Simulation summary

[HISS] interstitial hydrogen near the interface between amorphous La2O3 and the underlying amorphous SiO2, distance to interface 1 = 4.0 Å, in a-La2O3, CN(O) = 1 at q = +2, CN(La) = 2 at q = -1 (remark: one site in one model; a metastable level in HSE06; the glass itself may hold the carrier; the H stays a proton, with its electrons on the stack's own atoms; a charge may be bound only by the small cell; the same calculation in HSE06 missed its lab check): transition level above valence band of amorphous La2O3 (+1/0) = 4.65 eV